Simulation summary

Within PBEsol on HSE06 geometries, the Ge–vacancy pair in diamond cubic Si (charge -1, spin 3/2, about C3v symmetry, nucleus: Si with 4 Si at 2.36 to 2.37 Å, 3.94 Å from the atom with the most spin, mean of 3 alike) (remark: the ground state is unsure; the isotropic part lacks core polarization) is found to have a Fermi-contact hyperfine coupling a for silicon-29 of -7.35 MHz and an anisotropic ²⁹Si hyperfine constant b (A∥ = a + 2b) of -1.28 MHz.